At the r²SCAN+rVV10 with HSE06 band edges level, the monoclinic HfS<sub>3</sub>(001)/trigonal HfSe<sub>2</sub>(0001) heterojunction shows a valence band lineup (HfS<sub>3</sub> measured from HfSe<sub>2</sub>) of -0.806 eV and a conduction band lineup (HfS<sub>3</sub> measured from HfSe<sub>2</sub>) of 0.133 eV. According to r²SCAN+rVV10, cubic RuAl(110) grown on tetragonal CuAl<sub>2</sub>(211) has an interface separation energy of 4.03 J/m2, a shortest interatomic distance across the interface of 2.41 Å and a Φ(RuAl) − Φ(CuAl<sub>2</sub>) of 0.613 eV. According to r²SCAN+rVV10 with HSE06 band edges, R-3m KErTe2(0001) on R-3m RbTmO2(0001), fit 4 (remark: 4f levels left out) has a valence band lineup (KErTe<sub>2</sub> measured from RbTmO<sub>2</sub>) of 1.30 eV and a conduction band lineup (KErTe<sub>2</sub> measured from RbTmO<sub>2</sub>) of -2.17 eV. At the r²SCAN+rVV10 level, C2/m NbSb2(20-1) on P-3m1 SrMg2N2(10-11) shows a shortest interatomic distance across the interface of 2.24 Å and an interface dipole Δ of 2.43 eV.